Simulation summary

LaYAl₂O₆ (space group R32, No. 155), +2.4% biaxial strain in the (0001) plane, other dimensions held by DFT-PBE → avg. NN distance rNN 2.037 angstrom, smallest first-neighbour distance of yttrium 2.319 angstrom, longest Y–X distance (X = first-shell neighbor) 2.319 angstrom
rhombohedral BiFeO₃, +1.6% uniaxial strain along [0001], other dimensions held by DFT-PBE (remark: not the ground state) → avg. NN distance rNN 2.055 angstrom, smallest first-neighbour distance of oxygen 1.983 angstrom, longest O–X distance (X = first-shell neighbor) 2.075 angstrom
RbNb₂O₆ (space group Fd3̄m, No. 227), on the lattice of RbW2O6 by DFT (LDA) → avg. NN distance rNN 2.074 angstrom, mean Nb-site bond distance (CN = 6) 1.941 angstrom
LaScN₂ (space group P4/mmm, No. 123), on the lattice of LaLuN2 by DFT (LDA) → avg. NN distance rNN 2.485 angstrom, mean Sc-site bond distance (CN = 6) 2.486 angstrom
HfTaAlC (space group P-3m1), on the lattice of TiTaAlC by DFT-PBEsol → avg. NN distance rNN 2.313 angstrom, mean Hf-site bond distance (CN = 3) 2.175 angstrom
HfTiN2O (space group Cm), +2.25% shear strain between [100] and [010] by DFT-PBEsol (remark: doubtful: the cells may differ in a second way, such as a distortion that only some of them made, so their differences needn't come from the stated change) → avg. NN distance rNN 2.001 angstrom, smallest first-neighbour distance of titanium 1.848 angstrom, longest Ti–X distance (X = first-shell neighbor) 2.289 angstrom
InGa₂AlAs₄ (space group Pm, No. 6), on the lattice of InGa2AlP4 by DFT-PBE → avg. NN distance rNN 2.406 angstrom, mean As-site bond distance (CN = 4) 2.434 angstrom
GeSnSi₄N₈ (space group P1, No. 1), +2.4% uniaxial strain along [100], other dimensions held by DFT-PBEsol → avg. NN distance rNN 1.775 angstrom, smallest first-neighbour distance of silicon 1.707 angstrom, longest Si–X distance (X = first-shell neighbor) 1.835 angstrom
W3MoS8 (space group P-6m2), +2.4% uniaxial strain along [0001], other dimensions held by PBE+D3(BJ) → avg. NN distance rNN 2.407 angstrom, smallest first-neighbour distance of tungsten 2.409 angstrom, longest W–X distance (X = first-shell neighbor) 2.409 angstrom
In₅P₃As₂ (space group Cm, No. 8), +2.4% uniaxial strain along [010], other dimensions held by DFT (r2SCAN) → avg. NN distance rNN 2.588 angstrom, smallest first-neighbour distance of arsenic 2.647 angstrom, longest As–X distance (X = first-shell neighbor) 2.655 angstrom
Pb2ZrTiO6 (space group P4mm), +2.25% uniaxial strain along [110], other dimensions held by DFT-PBE → avg. NN distance rNN 2.049 angstrom, smallest first-neighbour distance of zirconium 1.962 angstrom, longest Zr–X distance (X = first-shell neighbor) 2.142 angstrom
Sn₂Si₃ (space group C2/m, No. 12), +3.6% shear strain between [001] and [010] by DFT (r2SCAN) → avg. NN distance rNN 2.448 angstrom, smallest first-neighbour distance of tin 2.561 angstrom, longest Sn–X distance (X = first-shell neighbor) 2.798 angstrom
TlHg₃ (space group Pm3̄m, No. 221), on the lattice of MgHg3 by DFT (r2SCAN) → avg. NN distance rNN 3.167 angstrom, mean Tl-site bond distance (CN = 12) 3.167 angstrom
Ba₂LaRuO₆ (space group P1̄, No. 2), +2% uniaxial strain along [100], other dimensions held by DFT-PBEsol → avg. NN distance rNN 2.157 angstrom, smallest first-neighbour distance of ruthenium 1.960 angstrom, longest Ru–X distance (X = first-shell neighbor) 1.966 angstrom
GeSnS₄, atomically thin sheet by DFT-PBEsol → avg. NN distance rNN 2.446 angstrom, thickness t measured between outermost atomic centres 2.901 angstrom, a 3.518 angstrom, unit cell dimension b 6.110 angstrom, mean Ge-site bond distance (CN = 6) 2.434 angstrom
Ga₃AsSb₂ (space group I4̄m2, No. 119), +4.5% biaxial strain in the (001) plane, other dimensions held by DFT (LDA) → avg. NN distance rNN 2.621 angstrom, smallest first-neighbour distance of arsenic 2.571 angstrom, longest As–X distance (X = first-shell neighbor) 2.571 angstrom
Ba₃CdV₂O₉ (space group P3̄m1, No. 164), on the lattice of Ba3CdTa2O9 by DFT-PBE → avg. NN distance rNN 2.114 angstrom, mean V-site bond distance (CN = 6) 1.989 angstrom
VOBrI, atomically thin sheet by DFT-PBE → avg. NN distance rNN 2.155 angstrom, thickness t measured between outermost atomic centres 3.825 angstrom, unit cell dimension b 7.598 angstrom, mean first-shell distance at the V site 1.654 angstrom
MoAl₂ (space group P4/mmm, No. 123), +1.5% biaxial strain in the (001) plane, other dimensions held by DFT-PBE → avg. NN distance rNN 2.696 angstrom, smallest first-neighbour distance of molybdenum 2.696 angstrom, longest Mo–X distance (X = first-shell neighbor) 2.760 angstrom
kesterite Cu₂ZnSnS₄, -3% uniaxial strain along [001], other dimensions held by DFT-PBEsol → avg. NN distance rNN 2.279 angstrom, smallest first-neighbour distance of tin 2.424 angstrom, longest Sn–X distance (X = first-shell neighbor) 2.424 angstrom
V₄SSeTe₆, atomically thin sheet by PBE+D3(BJ) → avg. NN distance rNN 2.533 angstrom, thickness t measured between outermost atomic centres 9.900 angstrom, a 3.288 angstrom, unit cell dimension b 6.337 angstrom, mean V-site bond distance (CN = 8) 2.711 angstrom
ZnSiO3 (space group Ibam), +1.5% uniaxial strain along [100], other dimensions held by DFT-PBEsol → avg. NN distance rNN 1.695 angstrom, smallest first-neighbour distance of silicon 1.631 angstrom, longest Si–X distance (X = first-shell neighbor) 1.636 angstrom
PdNiGeSi (space group Pmn2₁, No. 31), +4.5% biaxial strain in the (001) plane, other dimensions held by DFT-PBE → avg. NN distance rNN 2.443 angstrom, smallest first-neighbour distance of palladium 2.390 angstrom, longest Pd–X distance (X = first-shell neighbor) 3.105 angstrom
HfS₂, atomically thin sheet by DFT-PBEsol → avg. NN distance rNN 2.527 angstrom, thickness t measured between outermost atomic centres 2.889 angstrom, a 3.591 angstrom, mean Hf-site bond distance (CN = 6) 2.527 angstrom
BaAl₄Si₃ (space group P4/mmm, No. 123), on the lattice of BaMg4Si3 by DFT-PBE → avg. NN distance rNN 2.757 angstrom, mean Al-site bond distance (CN = 11) 3.076 angstrom
cubic BaZrO3 (space group Pm-3m), +2.4% biaxial strain in the (110) plane, other dimensions held by DFT-PBE → avg. NN distance rNN 2.315 angstrom, smallest first-neighbour distance of zirconium 2.140 angstrom, longest Zr–X distance (X = first-shell neighbor) 2.165 angstrom
Sn3SSe5, sheet by DFT-PBE → avg. NN distance rNN 2.693 angstrom, thickness t measured between outermost atomic centres 3.233 angstrom, a 3.835 angstrom, unit cell dimension b 19.91 angstrom, mean Sn-site bond distance (CN = 6) 2.717 angstrom
Fe₂ZrSi₂ (space group I4/mmm, No. 139), +2.4% biaxial strain in the (001) plane, other dimensions held by DFT-PBEsol → avg. NN distance rNN 2.401 angstrom, smallest first-neighbour distance of iron 2.249 angstrom, longest Fe–X distance (X = first-shell neighbor) 2.249 angstrom
Sc3AlN4 (space group R-3m), -1.5% uniaxial strain along [11-20], other dimensions held by DFT-PBE → avg. NN distance rNN 2.178 angstrom, smallest first-neighbour distance of aluminum 2.107 angstrom, longest Al–X distance (X = first-shell neighbor) 2.142 angstrom
AlAsO₄ (space group I4̄, No. 82), on the lattice of AlPO4 by DFT-PBEsol → avg. NN distance rNN 1.706 angstrom, mean As-site bond distance (CN = 4) 1.696 angstrom
HfZr₃O₈ (space group C222, No. 21), +3% biaxial strain in the (100) plane, other dimensions held by DFT (LDA) → avg. NN distance rNN 2.086 angstrom, smallest first-neighbour distance of zirconium 2.092 angstrom, longest Zr–X distance (X = first-shell neighbor) 2.173 angstrom
WReSe₄, atomically thin sheet, +2.4% biaxial strain in its plane by DFT (r2SCAN) → avg. NN distance rNN 2.529 angstrom, thickness t measured between outermost atomic centres 3.640 angstrom, smallest first-neighbour distance of rhenium 2.507 angstrom, longest Re–X distance (X = first-shell neighbor) 2.848 angstrom